Computed values

Formula & Space group & Case & Method & Remark & Result & experiment \\
\hline
Zr2Ti4CuAgN2 & I4/mmm & - & HSE06 & doubtful: the cell and its end members may not have kept one structure & mixing enthalpy with respect to P4/mmm ZrTi$_{2}$AgN and P4/mmm ZrTi$_{2}$CuN 3.747 meV/atom & - \\
Zr$_{5}$Mo & #12 & +2.4% biaxial strain in the (001) plane, other dimensions held & PET-OMat-S (machine-learned potential) & - & E$_{strain}$ 14.58 meV/atom; average in-plane normal stress (+ tensile, − compressive) 4.316 GPa & - \\
Mg$_{3}$MoW$_{2}$Rh$_{6}$ & #65 & - & SOGGA & - & calculated band gap 0.00 eV & - \\
MgAlSiN$_{3}$ & #4 & - & r2SCAN & - & average electron effective mass 0.34 mₑ & - \\
TiIrCoGe & I-4m2 & +1% uniaxial strain along [001] & r2SCAN & - & E$_{strain}$ 1.040 meV/atom; longitudinal stress in uniaxial tension (+) or compression (−) 2.489 GPa & - \\
LaLuS$_{2}$ & #166 & - & PBEsol & - & C$_{13}$ 83.58 GPa; C$_{33}$ 132.5 GPa; C$_{44}$ 83.85 GPa; Drude plasma energy ħω_p averaged over directions 5.482 eV; in-plane Drude plasma frequency 5.475 eV; Drude plasma frequency for light polarized along c 5.497 eV & - \\
Ta3Co2Rh3 & Cmmm & - & r2SCAN & - & crystal density 14.01 g/cm³; ⟨d$_{NN}$⟩ 2.632 Å; a 7.377 Å; b 7.969 Å; c-axis lattice parameter 3.909 Å; mean bond length at the Rh site for 12-fold coordination 2.727 Å & - \\
NbRh3 & Pm-3m & - & r2SCAN-L & - & density of states within about 0.2 eV of the Fermi energy 0.594 states/eV per atom; Fermi-surface average of v$_{F}$ 5.032 10⁵ m/s & - \\
Mg$_{4}$La & #87 & - & PBEsol & - & a 7.043 Å; c-axis lattice parameter 5.159 Å; crystal density 3.065 g/cm³; ⟨d$_{NN}$⟩ 2.971 Å & - \\
CsNaZnO$_{2}$ & #15 & - & PBEsol & - & low-frequency dielectric constant 12.6 & - \\
AgAlSe2 & P-4m2 & -1.5% biaxial strain in the (001) plane & r2SCAN & without LO-TO splitting & maximum zone-center phonon frequency (no LO-TO splitting) 408 cm-1 & - \\
Ti$_{4}$NiZn & #123 & - & r2SCAN & - & density of states within about 0.2 eV of the Fermi energy 0.732 states/eV per atom; Drude plasma energy ħω_p averaged over directions 3.333 eV; in-plane Drude plasma frequency 3.684 eV; Drude plasma frequency for light polarized along c 2.486 eV; ρ × λ (directional average) 14.25 10⁻¹⁶ Ω m²; (ρλ)_ab 11.64 10⁻¹⁶ Ω m² & - \\
In$_{3}$GaAs$_{4}$ & #156 & - & PBEsol & - & lowest optical phonon frequency at Γ (imaginary shown as negative) 35.12 cm-1; mean phonon thermal conductivity κ$_{ph}$ at a temperature of 300 K 13.46 W m⁻¹ K⁻¹; lattice contribution to the thermal conductivity normal to the c axis at 300 K 13.67 W m⁻¹ K⁻¹; lattice contribution to the c-axis thermal conductivity at 300 K 13.02 W m⁻¹ K⁻¹; average κ$_{L}$ at 300 K (isotopically pure) 13.50 W m⁻¹ K⁻¹ & Ga0.25In0.75As (alloy, F-43m): thermal conductivity 0.08 W/(cm K) (polycrystal, 300 K) \\
A15 V$_{3}$Au & - & - & HSE06 & - & density of states within about 0.2 eV of the Fermi energy 0.946 states/eV per atom & - \\
In$_{2}$Ga$_{3}$AlP$_{2}$As$_{4}$ & #1 & - & MACE-MPA-0 (machine-learned potential) & - & enthalpy of formation -0.34 eV per atom & - \\
Cd$_{3}$HgSn$_{4}$S$_{4}$ & #8 & +2% uniaxial strain along [001] & PBEsol & - & volume per atom 24.3 Å3/atom & - \\